Computed values

With LAK on r2SCAN geometries, we obtain for an In atom (bonded to 5 O; to 6 O without the defect; 2.36 Å from the defect) at an O vacancy holding two H (charge +2; as one H on metal and a hydroxyl; the missing O was bonded to 3 In and 1 Ga; nearest metals In at 2.1 Å, In at 2.2 Å, Ga at 2.3 Å, In at 2.4 Å and Ga at 3.4 Å) in InGaZnO₄ in the amorphous state (remark: such values missed their lab check, which had only other elements; a learned potential made the glass) a ¹¹⁵In nuclear quadrupole coupling constant (C_Q) of -119 MHz.